Computed values

crystal, symmetry, case, method, remark, result
c-Si, -, "nearest-neighbor C_i–Ga_Si pair, charge -1, Cs symmetry, local vibrational mode: the 2nd highest of 3", r2SCAN, -, ¹²C→¹³C isotope shift of the harmonic frequency for the defect's C atom -22.3 1/cm; ²⁸Si→³⁰Si isotope shift of the harmonic frequency for one Si atom 1.75 Å from the defect's C -5.5 1/cm
4H-SiC, P63mc, "Ti on Si's site next to interstitial C, 4H polytype, charge +2, Cs symmetry, local vibrational mode: the highest of 2, mainly a stretch of C-C", r2SCAN, -, ¹²C→¹³C isotope shift of the harmonic frequency for the defect's C atom -31.2 1/cm; harmonic isotope shift ν(¹³C) − ν(¹²C) for one C neighbor 1.27 Å from the defect's C -34.9 1/cm
monoclinic HfO2, -, "nearest-neighbor O_i–H_i pair, charge +1, at a 3-fold site of O, C1 symmetry, local vibrational mode: the 2nd highest of 4, a bend or wag of H across its bond to O", r2SCAN, -, ¹⁶O → ¹⁸O isotope shift of the harmonic frequency for an O atom 0.97 Å from the defect H atom -4.0 1/cm
quartz (SiO2), "P3_221, No. 154", "nearest-neighbor H_i–V_O pair, charge +1, C1 symmetry, local vibrational mode: the highest of 2 found about its light atoms, mainly a stretch of Si-H", r2SCAN, further local modes may be missing, deuterium isotopic shift Δν in the harmonic approximation (D substituted for the defect H) -648.4 1/cm; harmonic frequency ratio r = ω(H)/ω(D) for deuterium substitution of the defect's hydrogen 1.390; ²⁸Si→³⁰Si isotope shift of the harmonic frequency for one Si atom 1.47 Å from the defect's H -2.5 1/cm
β-Si3N4, P63/m, "vacancy of Si next to interstitial O, charge +3, C1 symmetry, local vibrational mode: the only one, mostly of atoms other than the defect's O", r2SCAN, -, harmonic ¹⁴N → ¹⁵N isotope shift for an N atom 1.39 Å from the defect O atom -22.5 1/cm
wurtzite GaN, "P6_3mc, No. 186", "nearest-neighbor H_i–As_N pair, charge +1, Cs symmetry, local vibrational mode: the 2nd highest of 4, a bend or wag of H across its bond to N", r2SCAN, -, deuterium isotopic shift Δν in the harmonic approximation (D substituted for the defect H) -304.7 1/cm; harmonic frequency ratio r = ω(H)/ω(D) for deuterium substitution of the defect's hydrogen 1.359; harmonic ¹⁴N → ¹⁵N isotope shift for an N atom 1.03 Å from the defect H atom -2.1 1/cm
alpha-Al2O3, -, "nearest-neighbor Ca_Al–C_Al pair, charge 0, C1 symmetry, local vibrational mode: the 2nd highest of 3", r2SCAN, "its lab check passed, but had no case like this", ¹²C→¹³C isotope shift of the harmonic frequency for the defect's C atom -37.4 1/cm; ¹⁶O → ¹⁸O isotope shift of the harmonic frequency for an O atom 1.29 Å from the defect C atom -11.5 1/cm